Simulation summary

aqueous cleavage of the Si-O bond of SiF2-O in the ring SiF2O(SiH2O)2 (a cluster model of strained SiO2) by acid hydrolysis with H3O⁺, plus 3 explicit H2O, etchant conc. 1 M, proceeding associatively / ωB97M-V/SMD//B3LYP-D4 (remark: this method missed its lab check; in ωB97M-V/SMD it lies below a neighboring minimum, so is no barrier from that side; probably too high, as the hydronium must stay beside the bond) / relative Gibbs energy of TS1 (Si-O formation, 25 °C, separated reactants taken as zero) 67.9 kJ/mol / ΔG(TS3, Si–O cleavage + H transfer) vs. separated reactants at 25 °C 65.7 kJ/mol
hydrolysis of the Si–F bond of SiH₃-F in water, 3 additional explicit water molecules, pure water, associative mechanism / DLPNO-CCSD(T)/CBS//B3LYP-D4 plus ωB97M-V/SMD solvation (remark: this method missed its lab check; no saddle was found, so a constrained structure stands in for it; in ωB97M-V/SMD it lies below a neighboring minimum, so is no barrier from that side) / relative Gibbs energy of TS1 (Si-O formation, 25 °C, separated reactants taken as zero) 21.1 kJ/mol
the aqueous cleavage of the Si-H bond of Si(GeH3)(SiH3)2-H (a cluster model of SiGe) by water, 3 further explicit waters, in pure water, associative path / r2SCAN-D4/SMD//B3LYP-D4 (remark: this method missed its lab check; in ωB97M-V/SMD it lies below a neighboring minimum, so is no barrier from that side) / relative Gibbs free energy of TS1 (Si-O bond forming and 2 H transfers, 25 °C, separated reactants set to zero) 97.4 kJ/mol
aqueous Ge(GeH₃)₂(OH)-H + HF₂⁻ reaction (Ge–H scission in a cluster model of Ge), plus 3 explicit H2O, etchant conc. 1 M, proceeding associatively / ωB97M-V/SMD//B3LYP-D4 (remark: this method missed its lab check; no saddle was found, so a constrained structure stands in for it) / relative Gibbs energy of TS1 (Ge-F formation, 25 °C, separated reactants taken as zero) 57.9 kJ/mol
oxidative attack of aqueous H₂O₂, accompanied by the H₃O⁺ ion, on the Ge–Si bond of the Ge(SiH₃)(OH)₂-SiH₃ cluster representing SiGe, multi-step oxidation pathway, 3 extra explicit waters, 1 mol L⁻¹ pre-associated etchant / PBE0-D3(BJ)/SMD//B3LYP-D4 (remark: this method missed its lab check; in ωB97M-V/SMD it lies below a neighboring minimum, so is no barrier from that side) / relative Gibbs free energy of TS1 (Si-O bond forming and 2 H transfers, 25 °C, separated reactants set to zero) 62.0 kJ/mol
aqueous GeH(GeH₃)F-H + OH⁻ reaction (Ge–H scission in a cluster model of Ge), plus 3 explicit H2O, etchant conc. 1 M, proceeding associatively / LC-ωPBE-D3(BJ)/SMD//B3LYP-D4 (remark: this method missed its lab check; no saddle was found, so a constrained structure stands in for it; in ωB97M-V/SMD it lies below a neighboring minimum, so is no barrier from that side) / relative Gibbs energy of TS1 (Ge-O formation, 25 °C, separated reactants taken as zero) 30.0 kJ/mol
the aqueous cleavage of the Si-F bond of Si(SiH3)3-F (a cluster model of silicon after a halogen's etch) by OH⁻, 1 further explicit water, etchant at 1 mol/L, associative path / LC-ωPBE-D3(BJ)/SMD//B3LYP-D4 (remark: this method missed its lab check; no saddle was found, so a constrained structure stands in for it; with so few waters the separated reactants lie too high, so the etchant seems too reactive) / Gibbs free energy of the first transition state (Si-O bond formation and H transfer) relative to the separated reactants at 25 °C 31.8 kJ/mol
aqueous cleavage of the Si-H bond of Si(SiH3)(PH2)(OH)-H (a cluster model of silicon with phosphorus) by water, 3 additional explicit water molecules, pure water, associative mechanism / ωB97M-V/C-PCM//B3LYP-D4 (remark: this method missed its lab check; in ωB97M-V/SMD it lies below a neighboring minimum, so is no barrier from that side) / relative Gibbs free energy of TS1 (Si-O bond forming and 2 H transfers, 25 °C, separated reactants set to zero) 87.7 kJ/mol
the aqueous cleavage of the B-O bond of [B(OH)F2-OSiH3]⁻ (a cluster model of borosilicate glass) by water, 3 further explicit waters, in pure water, dissociative path / ωB97M-V/SMD//B3LYP-D4 (remark: this method missed its lab check; no saddle was found, so a constrained structure stands in for it) / Gibbs energy of the first transition state relative to the separated reactants (B-O breaks, 25 °C) 108.3 kJ/mol
Si–O bond cleavage in SiH₃–OSiH₃ (HSQ cluster model) by HF in aqueous solution, plus 3 explicit H2O, etchant conc. 1 M, proceeding associatively / PBE0-D3(BJ)/SMD//B3LYP-D4 (remark: this method missed its lab check; in ωB97M-V/SMD it lies below a neighboring minimum, so is no barrier from that side) / relative Gibbs free energy of TS1 (Si-F bond forming and 2 H transfers, 25 °C, separated reactants set to zero) 47.6 kJ/mol / Gibbs free energy change from the isolated reactants to the second transition state (involving 2 H transfers) at 25 °C 44.9 kJ/mol
aqueous cleavage of the Ti-N bond of Ti(OH)3-NHTi(OH)3 (a cluster model of the oxidised surface of a nitride of Ti) by NH2OH (by its O), 3 additional explicit water molecules, 1 M etchant, pathway in which the metal first binds the incoming group / ωB97M-V/C-PCM//B3LYP-D4 (remark: this method missed its lab check; in ωB97M-V/SMD it lies below a neighboring minimum, so is no barrier from that side; includes the metal's uptake of water; the metal may hold too few waters; forms with a further bridge, which can be much lower, were left out) / relative Gibbs energy of TS1 (Ti-O formation, 25 °C, separated reactants taken as zero) -0.7 kJ/mol / Gibbs free energy of the second transition state (H transfer) relative to the separated reactants at 25 °C -4.5 kJ/mol
hydrolysis of the Si–Br bond of SiH₃-Br in water, 3 additional explicit water molecules, pure water, associative mechanism / ωB97M-V/C-PCM//B3LYP-D4 (remark: this method missed its lab check; no saddle was found, so a constrained structure stands in for it; in ωB97M-V/SMD it lies below a neighboring minimum, so is no barrier from that side) / relative Gibbs energy of TS1 (Si-O formation, 25 °C, separated reactants taken as zero) 21.7 kJ/mol
cleavage of the silicon–bromine bond by aqueous F⁻ on a halogen-etched silicon surface modeled as a SiH₂(SiH₃)–Br cluster, plus 3 explicit H2O, etchant conc. 1 M, proceeding associatively / LC-ωPBE-D3(BJ)/SMD//B3LYP-D4 (remark: this method missed its lab check; no saddle was found, so a constrained structure stands in for it) / relative Gibbs energy of TS1 (Si-F formation, 25 °C, separated reactants taken as zero) 31.8 kJ/mol / free energy of the second transition state (Si–Br bond breaking) relative to the isolated reactants at 25 °C 2.1 kJ/mol
the aqueous oxidation of the Si-Si bond of SiH2(OH)-SiH2PH2 (a cluster model of phosphorus-doped silicon) by peracetic acid, 3 further explicit waters, etchant at 1 mol/L, multistep oxidation / r2SCAN-D4/SMD//B3LYP-D4 (remark: this method missed its lab check; in ωB97M-V/SMD it lies below a neighboring minimum, so is no barrier from that side) / relative Gibbs free energy of TS1 (Si-O bond forming and 2 H transfers, 25 °C, separated reactants set to zero) 60.3 kJ/mol
aqueous cleavage of the Si-O bond of Si(C2H5)(OH)2-OSiH3 (a cluster model of a low-k film or a silane's monolayer) by water, 3 additional explicit water molecules, pure water, associative mechanism / r2SCAN-D4/SMD//B3LYP-D4 (remark: this method missed its lab check; in ωB97M-V/SMD it lies below a neighboring minimum, so is no barrier from that side) / relative Gibbs free energy of TS1 (Si-O bond forming and 2 H transfers, 25 °C, separated reactants set to zero) 88.5 kJ/mol / G(TS2) − G(separated reactants) for Si–O bond breaking with H transfer at 25 °C 95.4 kJ/mol
the aqueous cleavage of the B-O bond of BF2-OSi(OH)3 (a cluster model of borosilicate glass) by HF2⁻, 3 further explicit waters, etchant at 1 mol/L, associative path / r2SCAN-D4/SMD//B3LYP-D4 (remark: this method missed its lab check; no saddle was found, so a constrained structure stands in for it) / Gibbs free energy of the first transition state (B-F bond formation and H transfer) relative to the separated reactants at 25 °C -2.0 kJ/mol / ΔG(TS2, B–O cleavage + 2 H transfers) vs. separated reactants at 25 °C 34.4 kJ/mol
Si-Si bond cleavage in Si(SiH₃)₂F-SiH₃ (a cluster model of silicon) by HF₂⁻ in aqueous solution, plus 3 explicit H2O, etchant conc. 1 M, proceeding associatively / LC-ωPBE-D3(BJ)/SMD//B3LYP-D4 (remark: this method missed its lab check; no saddle was found, so a constrained structure stands in for it) / relative Gibbs energy of TS1 (Si-F formation, 25 °C, separated reactants taken as zero) 45.3 kJ/mol
Si–Ge bond oxidation in Si(GeH₃)(OH)₂-GeH₃ (SiGe model cluster) by aqueous ClO⁻, explicit solvation by 3 extra waters, 1 molar etchant, oxidation in more than one elementary step / r2SCAN-D4/SMD//B3LYP-D4 (remark: this method missed its lab check; the vibrations don't confirm a saddle) / relative Gibbs energy of TS1 (Si-O formation, 25 °C, separated reactants taken as zero) 37.3 kJ/mol
the aqueous cleavage of the Si-Si bond of Si(SiH3)F2-SiH3 (a cluster model of silicon) by HF2⁻, 3 further explicit waters, etchant at 1 mol/L, associative path / DLPNO-CCSD(T)/CBS//B3LYP-D4 plus ωB97M-V/SMD solvation (remark: this method missed its lab check; in ωB97M-V/SMD it lies below a neighboring minimum, so is no barrier from that side; the vibrations don't confirm a saddle) / relative Gibbs energy of TS1 (Si-F formation, 25 °C, separated reactants taken as zero) 17.3 kJ/mol
the aqueous cleavage of the Sn-O bond of Sn(CH3)(OH)2-OSn(OH)2CH3 (a cluster model of a tin-oxo resist) by Cl⁻, 3 further explicit waters, etchant at 1 mol/L, a path on which the metal first binds the new group / ωB97M-V/SMD//B3LYP-D4 (remark: this method missed its lab check; in ωB97M-V/SMD it lies below a neighboring minimum, so is no barrier from that side; includes the metal's uptake of water; the metal may hold too few waters; forms with a further bridge, which can be much lower, were left out) / relative Gibbs energy of TS1 (Sn-Cl formation, 25 °C, separated reactants taken as zero) 4.8 kJ/mol
Si-Si bond oxidation in an aqueous medium with HO₂⁻ as the oxidant (silicon represented by a Si(SiH₃)₂F-SiH₃ cluster), explicit solvation by 3 extra waters, 1 molar etchant, oxidation in more than one elementary step / r2SCAN-D4/SMD//B3LYP-D4 (remark: this method missed its lab check; no saddle was found, so a constrained structure stands in for it) / relative Gibbs energy of TS1 (Si-O formation, 25 °C, separated reactants taken as zero) 21.6 kJ/mol
F⁻-mediated Ge–Ge scission of GeH(GeH₃)(SiH₃)-GeH₃ (a cluster representing SiGe) in aqueous medium, adduct-free direct pathway, 1 M etchant, 3 added explicit waters / ωB97M-V/C-PCM//B3LYP-D4 (remark: this method missed its lab check; no saddle was found, so a constrained structure stands in for it) / Gibbs energy at 25 °C of transition state 1 (Ge–F formation with Ge–Ge scission) with respect to the infinitely separated reactants 147.7 kJ/mol
aqueous oxidation of the Si-Si bond of Si(OSiH3)(SiH3)2-SiH3 (a cluster model of silicon under its native oxide) by H2O2, explicit solvation by 3 extra waters, 1 molar etchant, oxidation in more than one elementary step / LC-ωPBE-D3(BJ)/SMD//B3LYP-D4 (remark: this method missed its lab check; in ωB97M-V/SMD it lies below a neighboring minimum, so is no barrier from that side) / relative Gibbs free energy of TS1 (Si-O bond forming and 2 H transfers, 25 °C, separated reactants set to zero) 84.0 kJ/mol
the aqueous cleavage of the Si-O bond of SiH3-OSiH3 (a cluster model of hydrogen silsesquioxane) by acid hydrolysis with H3O⁺, 3 further explicit waters, etchant at 1 mol/L, associative path / ωB97M-V/SMD//B3LYP-D4 (remark: this method missed its lab check; no saddle was found, so a constrained structure stands in for it; in ωB97M-V/SMD it lies below a neighboring minimum, so is no barrier from that side; probably too high, as the hydronium must stay beside the bond) / relative Gibbs energy of TS1 (Si-O formation, 25 °C, separated reactants taken as zero) 70.2 kJ/mol
oxidation of the Si-Ge bond in the SiGe cluster model Si(GeH₃)₂F-GeH₃ by aqueous peracetic acid, explicit solvation by 3 extra waters, 1 molar etchant, oxidation in more than one elementary step / ωB97M-V/SMD//B3LYP-D4 (remark: this method missed its lab check; in ωB97M-V/SMD it lies below a neighboring minimum, so is no barrier from that side) / Gibbs free energy of the first transition state (Si-O bond formation and H transfer) relative to the separated reactants at 25 °C 45.1 kJ/mol
the aqueous cleavage of the Si-O bond of Si(OH)2F-OSi(OH)3 (a cluster model of SiO2) by water (helped by HF), 3 further explicit waters, etchant at 1 mol/L, associative path / r2SCAN-D4/SMD//B3LYP-D4 (remark: this method missed its lab check; in ωB97M-V/SMD it lies below a neighboring minimum, so is no barrier from that side) / relative Gibbs energy of TS1 (Si-O formation, 25 °C, separated reactants taken as zero) 36.9 kJ/mol
Ge–Sn bond cleavage in GeF₃-SnH₃ (a cluster model of GeSn) by HF in aqueous solution, plus 3 explicit H2O, etchant conc. 1 M, proceeding associatively / PBE0-D3(BJ)/SMD//B3LYP-D4 (remark: this method missed its lab check; no saddle was found, so a constrained structure stands in for it; in ωB97M-V/SMD it lies below a neighboring minimum, so is no barrier from that side) / relative Gibbs energy of TS1 (Ge-O formation, 25 °C, separated reactants taken as zero) 32.5 kJ/mol
the aqueous cleavage of the Si-N bond of SiF3-NHSiH3 (a cluster model of silicon nitride) by HF with H3O⁺, 3 further explicit waters, etchant at 1 mol/L, its parts already together, associative path / PBE0-D3(BJ)/SMD//B3LYP-D4 (remark: this method missed its lab check; the vibrations don't confirm a saddle) / Gibbs free energy of the first transition state (Si-F bond formation and H transfer) relative to the separated reactants at 25 °C 39.4 kJ/mol
the aqueous cleavage of the Si-Si bond of SiH-Si at a corner of a ten-atom cage cut from silicon and capped with H, as on a (111) face (a cluster model of silicon) by water, 3 further explicit waters, in pure water, associative path / LC-ωPBE-D3(BJ)/SMD//B3LYP-D4 (remark: this method missed its lab check; in ωB97M-V/SMD it lies below a neighboring minimum, so is no barrier from that side) / relative Gibbs free energy of TS1 (Si-O bond forming and 2 H transfers, 25 °C, separated reactants set to zero) 122.9 kJ/mol / ΔG(separated reactants → TS3) at 25 °C with 2 H transfers in TS3 141.2 kJ/mol
OH⁻-induced rupture of the Si–H bond of SiHF₂-H in aqueous media, plus 3 explicit H2O, etchant conc. 1 M, proceeding associatively / DLPNO-CCSD(T)/CBS//B3LYP-D4 plus ωB97M-V/SMD solvation (remark: this method missed its lab check; no saddle was found, so a constrained structure stands in for it) / Gibbs free energy of the first transition state (Si-O bond formation and H transfer) relative to the separated reactants at 25 °C 33.6 kJ/mol / G(TS3) − ΣG(isolated reactants) for Si–O bond making with H transfer at 25 °C 20.6 kJ/mol
the aqueous cleavage of the Ge-Ge bond of Ge(GeH3)2(OH)-GeH3 (a cluster model of germanium) by water, 3 further explicit waters, in pure water, direct path with no adduct / ωB97M-V/SMD//B3LYP-D4 (remark: this method missed its lab check; no saddle was found, so a constrained structure stands in for it) / Gibbs energy at 25 °C of transition state 1 (Ge–O formation with Ge–Ge scission) with respect to the infinitely separated reactants 142.4 kJ/mol
oxidation of the Si-Ge bond in the SiGe cluster model SiH₂(OH)-Ge(GeH₃)₃ by aqueous peracetic acid, explicit solvation by 3 extra waters, 1 molar etchant, oxidation in more than one elementary step / ωB97M-V/SMD//B3LYP-D4 (remark: this method missed its lab check; in ωB97M-V/SMD it lies below a neighboring minimum, so is no barrier from that side) / Gibbs free energy of the first transition state (Si-O bond formation and H transfer) relative to the separated reactants at 25 °C 62.9 kJ/mol / Gibbs free energy change from the isolated reactants to the second transition state (involving 2 H transfers) at 25 °C 57.8 kJ/mol